baddeleyite-type hafnia, W_Hf–Y_Hf pair, charge -1, spin 1, about C1 symmetry, nucleus: Hf with 7 O at 2.04 to 2.24 Å, 3.4 Å from the atom with the most spin by PBEsol on HSE06 geometries => site spin magnetisation (Voronoi-cell integration) 0.012 electrons
Ca on Ga's site with added H near the interface of Al2O3 on GaN(0001), depth 3.3 Å in the GaN, Ga-polar (0001) face against Al2O3, interface 1 by HISS (remark: one site in one model; a metastable level in HSE06; its depth differs with its charge; the same calculation in HSE06 missed its lab check) => +1/0 CTL relative to the GaN VBM 0.37 eV
ruthenium monosilicide (RuSi) (Pm-3m), unsupported 1.44-nm-thick nanosheet with (110) faces, made, 7-atomic-layer film with current flowing along [001] at 300 K by PBEsol + non-self-consistent spin-orbit coupling on rescaled r2SCAN geometries (remark: not checked against measurements) => ballistic Landauer conductance per unit width at μ − E_F = -0.2 eV 13.2 G₀/nm, ballistic Landauer conductance per unit width at μ − E_F = -0.1 eV 13.3 G₀/nm, ballistic Landauer conductance per unit width at μ − E_F = +0.1 eV 12.0 G₀/nm, ballistic Landauer conductance per unit width at μ − E_F = +0.2 eV 11.7 G₀/nm
non-crystalline Al2O3 with F, in reconstructed form, recoil ejection of AlF from the surface, AlF with its shared ligands kicked outward normal to the surface, its Al bonded to 3 surface O atoms and its F atoms making 1 bonds to surface Al, Al 2.74 Å under the uppermost atom, 1.11 nm², 0 K by r2SCAN meta-GGA (remark: a learned potential made the glass) => mean Bader charge on the bonded O neighbors before the kick -1.64 e
amorphous In-Ga-Zn oxide (In:Ga:Zn = 2:1:3), O atom (bonded to 1 In, 1 Ga and 3 Zn at 1.88 to 2.38 Å), defect-free, quenched sample 7 by HSE06 on r2SCAN geometries (remark: such values missed their lab check; a learned potential made the glass) => ¹⁷O quadrupole coupling C_Q (eQV_zz/h) -1.16 MHz
amorphous ternary oxide containing gallium and zinc in a mole ratio of 5 to 1, O atom (bonded to 3 Ga; to 2 Ga without the defect; 2.82 Å from the defect) at an O vacancy holding one H (charge +1; as H on metal; the missing O was bonded to 3 Ga; nearest metals Ga at 1.6 Å, Ga at 1.9 Å, Ga at 3.0 Å, Ga at 3.2 Å and Ga at 3.6 Å) by r2SCAN meta-GGA (remark: not checked against measurements; a learned potential made the glass; includes a lasting rearrangement of the glass; without the cell's charged background, about 0.2 eV higher per unit of positive charge; with the core hole its sign may differ) => ΔE_B(O 1s, initial state) with respect to the pristine-film O average -0.14 eV, defect-induced initial-state shift in the O 1s binding energy of the same atom 0.28 eV
amorphous In-Ga-Zn oxide (In:Ga:Zn = 1:3:2), O atom (bonded to 2 Ga and 2 Zn; 3.36 Å from the defect) at an O vacancy (charge +2; the missing O was bonded to 3 Ga and 1 Zn; nearest metals Ga at 2.1 Å, Ga at 2.3 Å, Ga at 2.3 Å, Zn at 2.4 Å and Ga at 3.0 Å) by LAK on r2SCAN geometries (remark: such values missed their lab check; a learned potential made the glass) => ¹⁷O quadrupole coupling C_Q (eQV_zz/h) 0.63 MHz
hydroxylated (101) surface of α-cristobalite SiO2, 4.9 OH nm⁻², all single silanols, reaction O-AlMeCl* + OH → O-AlCl(OH)* + Me (ligand's substitution by a radical; following O-H* + AlMe2Cl → O-AlMeCl* + CH4; the grafted Al is bonded to one O and one OH of the surface), in-plane supercell area 1.63 nm² by ωB97M-V//r2SCAN+rVV10 with a CCSD(T) cluster correction (remark: not checked against measurements; the surface has already gained unpaired spins) => adsorption energy prior to reaction, negative for binding -1.46 eV
Al2O3/Ga-terminated GaAs(001), O atom (bonded to 1 Al at 1.78 Å and 2 Ga at 1.87 to 2.08 Å; 2.1 Å from the defect's centre; 0.4 Å into the amorphous Al2O3 from the interface) at a Ga dangling bond (backed by two As and one O) (charge -1; 0.1 Å into the GaAs from the interface) in a stack by HSE06 ΔSCF (remark: atoms' shifts narrowly missed their lab check; one small model of the interface) => O 1s BE shift (reference: mean peak position inside the amorphous Al2O3, defect absent) -2.12 eV
zircon-type hafnium orthosilicate, Si_Hf–V_Hf pair, charge 0, spin 1, about C1 symmetry, nucleus: Hf with 8 O at 1.99 to 2.37 Å, 2.37 Å from the atom with the most spin by HSE06 hybrid DFT => site spin magnetisation (Voronoi-cell integration) -0.009 electrons, local p-channel spin population (PAW-sphere projection) -0.001 electrons, integrated d spin density inside the atomic PAW sphere -0.008 electrons
single Cd atom on free-standing ML 1H-MoSe2 with one empty Se column, adatom binding site, substrate supercell of 79 atoms by HSE06+rVV10 on r2SCAN+rVV10 geometries => HOMO level, with the atom-side vacuum level as zero -5.13 eV, E_LUMO − E_vac (atom side) -4.17 eV
AlH(N(CH3)2) adsorbed on Al-terminated Ni2Al3(10-11) by rev-vdW-DF2 => shortest adsorbate-surface Al-Al bond length 2.68 Å, shortest N–Al bond length between adsorbate and surface 1.98 Å, internal Al-N bond length of the adsorbate 2.00 Å, internal C-N bond length of the adsorbate 1.48 Å, internal Al-H bond length of the adsorbate 1.60 Å
Ru(acac)2(CO)2* → Ru(CH3C(O)CHC(CH2)O)(acac)(CO)2* + H* step on Ru(0001) with 5.7 NH per 100 Å² preadsorbed, 1.59 nm² cell, acac: acetylacetonate by rev-vdW-DF2 (remark: this method missed its lab check on clean surfaces' barriers) => transition-state energy relative to the adsorbed reactant 0.16 eV, transition-state destabilisation relative to the clean surface, both energies referenced to the gas (positive = less stable) 0.70 eV
C-type yttria, Ge_Y–Zr_Y pair, charge +1, spin 1/2, on the Y site with 6 O at a mean 2.28 Å and the Y site with 6 O at a mean 2.28 Å, about C1 symmetry, nucleus: Ge with 3 O at 1.84 to 1.90 Å, part of the defect and with the most spin by HSE06 hybrid DFT (remark: this charge is never the stable one) => C_Q(⁷³Ge) -18.3 MHz, quadrupolar asymmetry parameter η_Q 0.28, site spin magnetisation (Voronoi-cell integration) 0.481 electrons, atomic s spin population ρ_s (PAW sphere) 0.238 electrons, local p-channel spin population (PAW-sphere projection) 0.132 electrons, integrated d spin density inside the atomic PAW sphere 0.004 electrons
•N≡Si2Al dangling bond with an added F, near the interface of Si3N4 on polar-face Al0.25Ga0.75N, interface 1, a-Si3N4 on the metal face of Al0.25Ga0.75N(0001), 1.1 Å into the Si3N4 by HSE06 hybrid DFT (remark: one site in one model; the site was built around H, so may be tight; a lower structure may be missing; the passivant doesn't stay bonded at the defect; the defect moves or rebonds away from this site; not checked against measurements) => F binding energy at fixed charge state q = -1 (free-atom reference, positive = bound) 1.89 eV, E_b vs. free F atom (E_F = E_v + E_g/2 in Al0.25Ga0.75N, > 0 if bound) 1.89 eV, binding energy relative to an isolated F atom with the Fermi level at the conduction band minimum of Al0.25Ga0.75N (positive = bound) 3.72 eV
decomposition of adsorbed Mo(CH2CHCHCH2)3 to adsorbed Mo(CH2CHCHCH2)2 and CH2CHCHCH2 over the molybdenum (110) surface with 1.7 preadsorbed CH2CHCHCH2 per square nanometer, slab cell with a surface area of 1.75 nm² by harmonic transition-state theory on RPBE//rev-vdW-DF2 (remark: the barrier may be far too high, as the path may not begin at the reactant's lowest pose; a lower path, on which other bonds change too, may exist; any barrier to entering the layer is left out; only an estimate, as no saddle converged; may be too fast, as any rise to the separated fragments isn't counted) => log10(s_r) at 300 °C, with s_r the reactive sticking coefficient without blocking by the layer -16.8
one adsorbed In atom on the bare (10-10) surface of AlN by HSE06//r2SCAN+rVV10 (remark: the same calculation in r2SCAN+rVV10 missed its lab check on barriers) => surface migration energy by the hopping mechanism, easiest direction 0.154 eV, adatom migration barrier for hopping in the second most favorable direction 0.896 eV
SiC (F-43m), S on C's site at the Si core of the Lomer edge dislocation, Burgers vector 1/2⟨110⟩, line along ⟨110⟩, glide plane (001), core structure: 5/7 ring, one defect per 12.3 Å of line by r2SCAN meta-GGA (remark: the crystal between the cell's cores is strongly sheared) => S nearest-neighbour distance at the dislocation core (q = +2) 2.26 Å, q_Löwdin(S) at the dislocation core, defect charge q = +2 -0.14 e, distance from the dislocation core center to the most stable site, q = +2 1.1 Å, ΔV/V (Voronoi) of its most favorable site in the clean core (q = +2) 32.7 %
amorphous ternary oxide containing indium and gallium in a mole ratio of 2 to 1, Ga atom (bonded to 4 O; 2.83 Å from the defect) at interstitial H (charge +1; as a hydroxyl; nearest metals Ga at 2.4 Å, In at 2.6 Å, Ga at 2.8 Å, Ga at 2.9 Å and In at 3.0 Å) by r2SCAN meta-GGA (remark: not checked against measurements; a learned potential made the glass; without the cell's charged background, about 0.2 eV higher per unit of positive charge; with the core hole its sign may differ) => ΔE_B(Ga 1s, initial state) with respect to the pristine-film Ga average 0.25 eV, defect-induced initial-state shift in the Ga 1s binding energy of the same atom 0.13 eV
aqueous cleavage of the Si-Ge bond of SiH2-Ge on an edge of a ten-atom cage cut from silicon and capped with H, as on a (100) face, with Si elsewhere (a cluster model of SiGe) by HF2⁻, 3 added explicit waters, c(etchant) = 1 mol/L, along the associative path by PBE0-D3(BJ)/SMD//B3LYP-D4 (remark: this method missed its lab check; no saddle was found, so a constrained structure stands in for it) => Gibbs free energy change ΔG on going from the separated reactants to the second TS (Si–Ge scission) at 25 °C 82.3 kJ mol⁻¹
Al3Zr (I4/mmm), free-standing 0.81 nm diameter [100] nanowire, D023 structure, 12 atoms per repeat, as Al9Zr3 by PBEsol + non-self-consistent spin-orbit coupling on rescaled r2SCAN geometries (remark: functionals differ widely on its moments; its moments gain little, and may vanish with more k-points) => density of states at the Fermi level 0.820 states/(eV atom)
intermediate in the aqueous oxidation of the Si-Ge bond of SiH2-Ge on an edge of a ten-atom cage cut from silicon and capped with H, as on a (100) face, with Si elsewhere (a cluster model of SiGe) by H2O2, 3 further explicit waters, etchant at 1 mol/L, multistep oxidation; at this point: adduct by ωB97M-V/SMD//B3LYP-D4 => Si-Ge Wiberg bond order (bond to the leaving group) 0.71, IAO atomic charge at the Si centre 0.55 e, IAO-derived partial atomic charge on the Ge being displaced -0.23 e, Wiberg bond index (WBI) for the new Si-O bond 0.36
an O vacancy near the interface of HfO2 on Ga-terminated GaAs(001), 4.4 Å into the amorphous HfO2 from interface 2, the lower cation-terminated (001) face of GaAs against HfO2, at a site bonded to 3 Hf by HSE06 hybrid DFT (remark: one site in one model; one charge is only metastable; a lower structure may be missing; this method missed its lab check; includes rebonding) => defect transition level above the valence band of GaAs for charge +1 → +2, without lattice relaxation after the transition 0.24 eV, reorganization energy in the final charge state, q = +1 → +2 1.34 eV, mass-weighted distortion ΔQ (+2/+1) 7.4 amu^½ Å
m-zirconium dioxide, point defect La_Zr, net spin moment: 3 μB for charge +2, 2 μB for charge +1 by DD-r2SCAN (remark: the same atoms are lower as another defect; such values missed their lab check) => effective mode energy in charge state +2, one-dimensional +2/+1 configuration coordinate 33 meV, ΔE_rel at q = +1, initial geometry q = +2 1.36 eV, Huang–Rhys factor S for relaxation in charge state +1 from the geometry of charge state +2 33, effective mode energy in charge state +1, one-dimensional +2/+1 configuration coordinate 36 meV, full width at half maximum of the emission band at 0 K for electron capture at charge +2 0.58 eV
supported In_4 cluster on bare InP(110), unreacted adsorbed state by DFT (PBEsol) (remark: the same calculation in r2SCAN+rVV10 missed its lab check; the heaped form may be barely stable, or a saddle; the flat form isn't level) => total energy difference, heaped or upright configuration minus flat-lying configuration 0.89 eV
fourth transition state in the aqueous cleavage of the Si-N bond of Si(NH2)2(OH)-NH2 (a cluster model of silicon nitride) by HF with H3PO4, 3 further explicit waters, etchant at 1 mol/L, its parts already together, associative path; at this point: Si-O forms by B3LYP-D4/C-PCM => Si–N_LG distance (LG: leaving group) 1.857 Å, magnitude of the imaginary wavenumber 47 cm-1, silicon–oxygen separation along the forming bond 3.095 Å, attack angle relative to the bond to the leaving group 68 deg
inward hopping of N atoms at the stepped (211) facet of Ir, 9.6 at./nm² of adsorbed N (7 per simulation cell), weakest-bound atom migrating from the shallower (≤ 2.15 Å) to the deeper (2.15–4.3 Å) subsurface region, most stable site in each, others as surface spectators by BEEF-vdW on rescaled rev-vdW-DF2 geometries (remark: not checked against measurements) => overall ΔE‡ (no ZPE correction) 1.70 eV
reactant complex of the gas-phase reaction RuCp2 + Si(OH)(OSiH3)3 → RuCp(OH) + Si(OSiH3)3(cyclo[CHCHCHCHCH]), singlet; second reactant: a molecular model of a lone silanol; surface modeled: silica by ωB97X-D3(BJ) => entropy with respect to the infinitely separated reactants (298 K, 1 bar) -183.5 J/(mol K), total Hirshfeld charge of the reactant 1 fragment 0.08 e
TiN(001)/monoclinic HfO2(010)/TiN(001) capacitor, interstitial H (4.2 Å into the monoclinic HfO2(010) from the electrode's outer plane; nearest its centre are H at 0.0 Å, Hf at 2.0 Å and Hf at 2.0 Å) in a stack by PBEsol on r2SCAN geometries (remark: atoms' shifts narrowly missed their lab check; one small model of the interface; the stack has a lower, rebuilt form; includes a wider rearrangement of the stack; atoms move off their sites) => defect-induced initial-state O 1s binding-energy shift for one atom 2.7 Å from the defect center (lower-valued of 2 site types at that distance) -0.33 eV, defect-induced O 1s XPS binding energy shift in the initial-state approximation for the one atom of the higher-valued of 2 types located 2.7 Å from the center of the defect -0.12 eV, change in initial-state O 1s binding energy caused by the defect at one atom 2.8 Å from its centre -0.03 eV, change in initial-state O 1s binding energy caused by the defect at one atom 3.3 Å from its centre -0.09 eV, change in initial-state O 1s binding energy caused by the defect at one atom 3.4 Å from its centre -0.08 eV, change in initial-state O 1s binding energy caused by the defect at one atom 3.5 Å from its centre -0.04 eV
Si-terminated ZrSi2(021) slab with one Sn atom substituted for Si in its uppermost atomic plane, c < a < b setting by rev-vdW-DF2 (remark: this method missed its lab check on pure metals) => E_f(Sn_Si) with μ_Sn from solid α-Sn and μ_Si from solid Si -0.25 eV, seg. energy (ref. like site at depth 5.6 Å, negative favors this site) -1.52 eV
amorphous ternary oxide containing gallium and zinc in a mole ratio of 2 to 1, Zn atom (bonded to 4 O; 2.38 Å from the defect) at an O vacancy (charge 0; the missing O was bonded to 2 Ga and 1 Zn; nearest metals Ga at 1.4 Å, Ga at 1.6 Å, Zn at 2.4 Å, Ga at 3.1 Å and Ga at 3.3 Å) by r2SCAN meta-GGA (remark: such values missed their lab check; a learned potential made the glass) => QCC C_Q for Zn-67 -26.0 MHz, η_Q 0.16
the reaction RhCl(CO)2* + H* → Rh(CO)2* + HCl* on Rh(100) by harmonic transition-state theory on RPBE//rev-vdW-DF2 (remark: close to its periodic image, so may depend on the cell's size; the path's real top is probably higher; only an estimate, as no saddle converged; a reactant or product has no intact minimum) => log10 of the forward rate constant in s⁻¹ at 200 °C, per site at unit coverages -1.0, log10 of the forward rate constant in s⁻¹ at 300 °C, per site at unit coverages 1.7, log10 of the forward rate constant in s⁻¹ at 400 °C, per site at unit coverages 3.6